Simulation summary

Within HISS, V_O near the orthorhombic Hf0.5Zr0.5O2(100)/amorphous SiO2 interface (z = 2.1 Å into a-SiO2 (z = 0 at interface 2), bonding neighbors: 2 Si) (remark: one site in one model; a metastable level in HSE06; the same calculation in HSE06 missed its lab check) is found to have a transition level above valence band of orthorhombic Hf0.5Zr0.5O2 (+1/0) of 1.13 eV.